* RhZrTe2 (P2_1/c, No. 14): r²SCAN+rVV10 average Bader volume of Rh 19.1 Å3, average Bader volume of Zr 14.3 Å3, average Bader volume of Te 34.2 Å3
* Sr3MgSi2O8 (P-3m1, No. 164): DFT (r2SCAN) average Bader volume of Sr 16.2 Å3, average Bader volume of Mg 4.5 Å3, average Bader volume of Si 2.7 Å3, average Bader volume of O 14.9 Å3
* NbCu2Zn (P4/mmm, No. 123): DFT (r2SCAN) average Bader volume of Nb 15.1 Å3, average Bader volume of Cu 13.5 Å3, average Bader volume of Zn 12.3 Å3
* Ca8Cu2Al (C2/m): DFT (r2SCAN) average Bader volume of Ca 20.2 Å3, average Bader volume of Cu 57.5 Å3, average Bader volume of Al 70.0 Å3
* SrCa2GaN (P4/mmm, No. 123): r²SCAN+rVV10 average Bader volume of Sr 20.3 Å3, average Bader volume of Ca 15.5 Å3, average Bader volume of Ga 50.0 Å3, average Bader volume of N 20.8 Å3
* UVP (Pnma, No. 62): DFT (r2SCAN) average Bader volume of U 18.7 Å3, average Bader volume of V 11.2 Å3, average Bader volume of P 17.9 Å3
* La3AgGa2 (P4/mmm): DFT (r2SCAN) average Bader volume of La 25.0 Å3, average Bader volume of Ag 29.7 Å3, average Bader volume of Ga 29.0 Å3
* HgAl2Te3S (P1, No. 1): r²SCAN+rVV10 average Bader volume of Hg 27.9 Å3, average Bader volume of Al 7.6 Å3, average Bader volume of Te 43.7 Å3, average Bader volume of S 34.5 Å3
* CsYCdI6 (P312): r²SCAN+rVV10 average Bader volume of Cs 40.9 Å3, average Bader volume of Y 15.9 Å3, average Bader volume of Cd 18.7 Å3, average Bader volume of I 52.8 Å3
* Rh2MoIn (P4/mmm, No. 123): DFT (r2SCAN) average Bader volume of Rh 16.6 Å3, average Bader volume of Mo 13.5 Å3, average Bader volume of In 15.1 Å3
* Na2PuBr6 (Pnnm): r²SCAN+U average Bader volume of Na 9.9 Å3, average Bader volume of Pu 19.3 Å3, average Bader volume of Br 42.8 Å3
* TiPt6In (P4/mmm): DFT (r2SCAN) average Bader volume of Ti 8.7 Å3, average Bader volume of Pt 17.2 Å3, average Bader volume of In 13.0 Å3